Computed values

formula, symmetry, method, remark, formation energy from the elements [eV per atom]
AlCd2NaTe4, I-42m, AM05, -, -0.47
KTmO2, R-3m, PBEsol, -, -2.59
CoCsO2, Fd-3m, r²SCAN, -, -1.34
Co5WSi4, P4/mmm, r2SCAN+rVV10, -, -0.33
BaBi2O4, R-3m, MACE-MPA-0+D3(BJ) (machine-learned potential), -, -1.84
NiPdScZn, F-43m, r2SCAN-L, -, -0.55
Al2MnO6Ti, R3, r²SCAN, not the ground state, -3.01
AgCu3In5, I-4m2, SCAN+rVV10, doubtful: it includes the strain energy of another functional's geometry, -0.03
Al5As3PSb, Imm2, MS-PBEl, -, -0.48
AgMgY2, Fm-3m, HSE06, doubtful: it includes the strain energy of another functional's geometry, -0.20
SnSc4Te7, P-3m1, PET-MAD-S 1.6 (machine-learned potential), doubtful: it includes the strain energy of another functional's geometry, -1.20
Hg2MnPN4, Fmm2, MACE-MPA-0 (machine-learned potential), doubtful: it relaxed to a cell whose proportions differ from the given one's by over 8%, 0.27
CClN, I4mm, r2SCAN+D3(BJ), -, 0.31
Ga4HgInSe8, P-42m, HSE06, doubtful: it includes the strain energy of another functional's geometry, -0.57
Sb4Te3, R-3m, r2SCAN+D4, -, -0.08
magnesium indium selenide, P-42m, SCAN, doubtful: it includes the strain energy of another functional's geometry, -0.88
Au2Ag3, P2/m, MS-PBEl, -, -0.05
C3Si3Sn2, Amm2, HSE06, doubtful: it includes the strain energy of another functional's geometry, 0.86
HfPRh, Pnma, LDA, doubtful: it includes the strain energy of another functional's geometry, -1.34
C2SiZr, P6_3mc, r²SCAN, -, -0.14
Ca3CePd4, P4/mmm, SOGGA, -, -0.54
Al2TeSe, P3m1, r2SCAN+D3(BJ), -, -0.59
As4CdGa2Si, I-42m, PBEsol, -, -0.20
La2S2Te, R3m, rev-vdW-DF2, -, -1.92